DFT results

Q: What does MS-B86bl give for the (001) facet of orthorhombic silver zinc fluoride Ag₂ZnF₅ (space group Cmcm) (10.6 Å thick film)?
A: The density of states within about 0.2 eV of the Fermi level is 0.630 states/eV per atom.

Task: estimate the HSE06 result for the (112̄0) facet of trigonal Cu₂Al intermetallic (space group P3̄m1) (8.2 Å thick film) (remark: doubtful).
Answer: density of states within about 0.2 eV of the Fermi level 0.324 states/eV per atom